Simulation summary

free-standing (011) slab of monoclinic (P21/c) Hf0.5Zr0.5O2 with 8 cation layers, Hf/Zr alternating plane by plane, after adsorption of 1 NH3 per side per 38 Å² cell | one-shot HSE06 on r2SCAN+rVV10 orbitals and geometries (remark: not checked against measurements; sensitive to the arrangement of H; the k-mesh can miss a band edge) | ionization energy (IE) on the side with the higher vacuum energy 6.68 eV | ionization energy of the surface with the lower vacuum level 6.65 eV | EA (higher-vacuum-level surface) 1.32 eV | EA (lower-vacuum-level face) 1.29 eV | calculated band-gap energy (counting any surface states) 5.36 eV